Calculated properties

1. amorphous In-Ga-Zn oxide (In:Ga:Zn = 2:1:1), Zn atom (neighbours O at 1.93, 1.93, 1.94 and 2.05 Å; H at 1.69 Å; nearest metal Zn at 2.74 Å; 1.69 Å from the defect) at interstitial H (charge 0; as H on metal; nearest metals Zn at 1.7 Å, In at 2.1 Å, Zn at 2.6 Å, In at 2.8 Å and In at 3.0 Å): HSE06 on r2SCAN geometries (remark: a learned potential made the glass; the structure isn't a minimum in HSE06; this form is never the stable one in HSE06) net s spin on the atom (in its PAW sphere) -0.011 electrons, net p spin on the atom (in its PAW sphere) -0.005 electrons, net d spin on the atom (in its PAW sphere) 0.094 electrons
2. methylated amorphous SiO2 (a model of SiOCH), with 2.8 Si-CH3 and 1.4 OH per nm², reaction C6H15Si* + H2 → C6H16Si + H* at a full inhibitor layer of butyl(dimethylamino)dimethylsilane (bound by SiMe2(nBu)(NMe2) + H* → SiC6H15* + C2H7N; 0.7 per nm²), 1.45 nm² cell, gas at 10 Pa: transition-state theory on r2SCAN+rVV10 (remark: this method missed its lab check on layers' densities and losses; one patch of a glass that a learned potential made; the slab may have a lower form) log10 of the rate constant of desorption of the gaseous product in s⁻¹ (250 °C) 13.0, log10 of the reaction probability per collision (250 °C) -27.7
3. amorphous Al2O3 with 7.2 OH per nm², MoOCl4 adsorbed on a full inhibitor layer of acetic acid (bound by AcOH + OH* → C2H3O2* + H2O; 5.4 per nm²), less one molecule per cell,, 1.11 nm² cell, gas at 10 Pa: transition-state theory on r2SCAN+rVV10 (remark: not checked against measurements; one patch of a glass that a learned potential made; the reference layer relaxed to a lower form; the slab has a lower form; with estimated vibrations) log10 of the equilibrium fractional coverage by the intact molecule, ignoring reactions (400 °C) -5.8
4. 4H-carborundum, diffusion of Si-site Al via Si vacancies, path: the lowest for long-range travel within one plane, charge -1: DFT-PBEsol (remark: a rival form or path lies close; the pair may not be bound; not checked against measurements) migration volume (positive if pressure raises the barrier) 10.2 Å³
5. amorphous Ga2O3, Ga atom (bonded to 5 O at 1.86 to 1.97 Å), defect-free, quenched sample 3: DFT (r2SCAN) (remark: such values missed their lab check; a learned potential made the glass) quadrupole coupling C_Q of ⁷¹Ga 15.4 MHz, field-gradient asymmetry η 0.43
6. dissociative electron attachment to gas-phase AsH2(SH) yielding H⁻ and AsH(SH): ωB97M-V//ωB97X-D3(BJ) (remark: not checked against measurements) thermochemical threshold energy at 0 K 2.10 eV
7. reaction Si(OSiH3)3-OH + CH3COOH (aq, Si-O cleavage, SiO2 cluster model), 3 further explicit waters, etchant at 1 mol/L, associative path: ωB97M-V/SMD//B3LYP-D4 (remark: this method missed its lab check) Gibbs energy of the reactant complex relative to the separated reactants (25 °C) 14.9 kJ/mol, Gibbs energy of the first transition state relative to the separated reactants (Si-O forms and H transfer, 25 °C) 64.5 kJ/mol, Gibbs energy of the intermediate relative to the separated reactants (adduct, 25 °C) 53.6 kJ/mol, Gibbs energy of the second transition state relative to the separated reactants (Si-O breaks, 25 °C) 62.8 kJ/mol, Gibbs energy of the product complex relative to the separated reactants (25 °C) 42.6 kJ/mol
8. porous organosilica glass (SiCOH) with Me/Si = 2/3 (simulation cell: Si27C18O45H54), reaction Si-O + HF → Si-F + H-O of one molecule with one Si-O bond, at one 1.63 Å bond picked as typical, with the attacked Si bonded to 3 O and 1 C, and the leaving O to 2 Si at an angle of 133° to the bond: PBE0-D3(BJ) on r2SCAN+rVV10 geometries (remark: the glass is a bond-switching model) computed gap of the cell at Γ (before the molecule comes) 7.82 eV, computed gap of the cell at Γ (with the molecule beside it, before it reacts) 7.84 eV, computed gap of the cell at Γ (at the transition state) 7.80 eV, computed gap of the cell at Γ (in the product) 7.82 eV
9. wurtzite Ga0.75Sc0.25N alloyed with B at 4.17% of the cation sites, stress-free, one quasi-random Ga34Sc12B2N48 cell: r2SCAN+rVV10 mean Born effective charge of Ga (perpendicular to c) 2.68 e, mean Born effective charge of Ga (along c) 2.79 e, mean Born effective charge of Sc (perpendicular to c) 3.04 e, mean Born effective charge of Sc (along c) 3.31 e, mean Born effective charge of B (perpendicular to c) 2.55 e, mean Born effective charge of B (along c) 2.58 e
10. a-SiCN:H with 39 at.% H (modeled as Si36N22C28H54), reaction Si-C + HBr → Si-Br + H-C of one molecule with one Si-C bond, at one 1.87 Å bond picked as typical, with the attacked Si bonded to 1 N and 3 C, and the leaving C to 2 H and 2 Si at angles of 105°, 113° and 117° to the bond: r2SCAN+rVV10 (remark: the glass is a bond-switching model) computed gap of the cell at Γ (before the molecule comes) 3.94 eV, computed gap of the cell at Γ (with the molecule beside it, before it reacts) 3.90 eV, computed gap of the cell at Γ (in the product) 4.13 eV
11. rock-salt AlN doped with 8.33 at.% In (cation basis), stress-free, one quasi-random Al44In4N48 cell: r2SCAN+rVV10 effective coordination number of Al 5.9, mean bond length of Al 2.034 Å, effective coordination number of In 6.0, mean bond length of In 2.174 Å, effective coordination number of N 5.9, mean bond length of N 2.042 Å
12. Mo-site Rh in amorphous Mo2C, mean over sites: DFT (r2SCAN) (remark: not checked against measurements; a learned potential made the glass; sites were chosen for an easy hop of the host's atom) binding energy to a neighbouring Mo vacancy (positive if they attract) 0.24 eV, barrier to hop into a neighbouring Mo vacancy 0.65 eV, activation energy of the vacancy hop relative to Mo's own (barrier difference less binding) -0.46 eV